DFT results

Q: What does DFT (PBE) give for Ba2CaAs2 in Cmc2_1, no. 36?
A: The energy of formation is -1.16 eV per atom.

Q: What does r2SCAN+rVV10 give for Cu2CdI4 in I-42m, no. 121?
A: The energy of formation is -0.39 eV per atom.

Task: estimate the r2SCAN meta-GGA result for Fe4Ir4B in P4/mmm.
Answer: energy of formation -0.09 eV per atom

Task: estimate the r2SCAN meta-GGA result for manganese aluminum germanide (MnAlGe) in I4/mmm, no. 139.
Answer: energy of formation -0.09 eV per atom